First-principles data

compound; symmetry; method; formation enthalpy [eV per atom]; lab value
orthorhombic InS; Pnnm; r²SCAN+rVV10; -0.7; formation enthalpy -138.1 kJ/mol (298.15 K)
rhombohedral FeBr3; #148; r²SCAN+rVV10; -0.7; formation enthalpy -268.2 kJ/mol (298 K)